First-principles data

Formula & Case & Functional & Remark & Result \\
\hline
uncharged 180° domain wall in an SnS-type monolayer of Ge2SSe (Ge and S above, Ge and Se below) & started on a row with an upper metal, two walls per 10 cells & r2SCAN+rVV10 & not checked against measurements; the wall may be at a saddle, and functionals differ widely & DW energy E$_{DW}$ (negative if the striped state is preferred) 216.30 meV/Å; domain-wall width from the steepest row-to-row gradient 4.6 Å; polar displacement ratio u$_{max}$/u$_0$ (peak between walls over uniform layer) 1.1 \\
uncharged 180° domain wall in a CuInP2S6-type monolayer of CuSbP2S6 & started between two rows of mobile ions, two walls per 2 cells & r2SCAN+rVV10 & not checked against measurements; the wall may be at a saddle, and functionals differ widely & DW energy E$_{DW}$ (negative if the striped state is preferred) -0.54 meV/Å; polar displacement ratio u$_{max}$/u$_0$ (peak between walls over uniform layer) 0.97 \\
uncharged 180° DW, SnS-type monolayer PbGeSe$_2$, top Ge+Se, bottom Pb+Se & started between two rows, two walls per 10 cells & r2SCAN+rVV10 & not checked against measurements; the wall may be at a saddle, and functionals differ widely & DW energy E$_{DW}$ (negative if the striped state is preferred) 62.48 meV/Å; domain-wall width from the steepest row-to-row gradient 3.8 Å; polar displacement ratio u$_{max}$/u$_0$ (peak between walls over uniform layer) 1.07 \\
uncharged 180° domain wall in an NbOI2-type monolayer of NbOFCl (Cl and F on alternate bridges, with the metals paired across Cl) & started between two pairs of chains, two walls per 4 cells & DFT-PBEsol & not checked against measurements; the wall may be at a saddle, and functionals differ widely & DW energy E$_{DW}$ (negative if the striped state is preferred) -2.01 meV/Å; domain-wall width from the steepest row-to-row gradient 3.1 Å; polar displacement ratio u$_{max}$/u$_0$ (peak between walls over uniform layer) 1.07 \\
1L GeS (SnS-type) with a neutral 180° domain wall & at +2% strain along the armchair axis with the other axis held, started on a row with an upper metal, two walls per 10 cells & r2SCAN+rVV10 & not checked against measurements; the wall may be at a saddle, and functionals differ widely & DW energy E$_{DW}$ (negative if the striped state is preferred) 235.91 meV/Å; domain-wall width from the steepest row-to-row gradient 4.2 Å; polar displacement ratio u$_{max}$/u$_0$ (peak between walls over uniform layer) 1.09 \\
1L NbOF$_2$ (NbOI$_2$-type) with a neutral 180° domain wall & started between two pairs of chains, two walls per 2 cells & DFT-PBEsol & not checked against measurements; the wall may be at a saddle, and functionals differ widely & DW energy E$_{DW}$ (negative if the striped state is preferred) -0.96 meV/Å; polar displacement ratio u$_{max}$/u$_0$ (peak between walls over uniform layer) 1.08 \\